(110)-oriented Al₂CS surface in I4̄2d, 8.9 Å film by r2SCAN+D3(BJ) → electron affinity 3.83 eV
ordered Cs₁.₅Rb₀.₅KSb in P3m1 by PBEsol → shear modulus (Hill average) 6.19 GPa, Young's modulus (Hill average) 15.69 GPa, elastic constant C11 21.24 GPa, elastic constant C12 8.46 GPa, elastic constant C13 4.97 GPa
BaGe₂PdSi in Fmm2 by PBEsol → volume 20.5 Å³/atom
BaF₆SnV in P1, neutral point defect Baᵢ, 27-atom cell by HSE06 → calculated widest gap near the Fermi level 1.424 eV, calculated gap between filled and empty levels 0.101 eV, net spin moment of the cell 7 μB, largest spin moment on one atom 2.265 μB
ZrPd2P2 in P-3m1, neutral C interstitial, 30-atom cell, from the pure elements by HSE06 (remark: doubtful: it includes the strain energy of another functional's geometry) → formation energy 2.63 eV
TlMnCl3 in Pnma, (001) surface, 7.2 Å film by PBEsol → magnetic moment 1.00 μB/atom
trigonal GeSb₄Te₇, point defect Pd(Sb) (site 2 of 2), 1 in 16 by r²SCAN (remark: doubtful: the moment doesn't fit the electron count, so bands are partly filled on this k-mesh) → calculated gap between filled and empty levels 0.000 eV
zircon-type LaO₄V, point defect Au(V), 1 in 6 by r²SCAN → substitution energy 12.75 eV
matlockite-type ClDyO by PBEsol+U → volume 16.4 Å³/atom
(101)-oriented EuFSbZn surface in P4/nmm, 7.7 Å film by r²SCAN (remark: doubtful: it includes the strain energy of another functional's geometry) → surface energy 0.59 J/m2
(100)-oriented Al₂Nb₃ surface in P4/mbm, 13.9 Å film by r²SCAN → mean distance to the nearest neighbour 2.617 Å, distance between the film's outermost nuclei 12.72 Å, shortest distance between two atoms 2.511 Å
Nb₈Pt in I4/mmm by PBEsol → lowest optical phonon at the zone centre (negative if imaginary) 103.0 cm⁻¹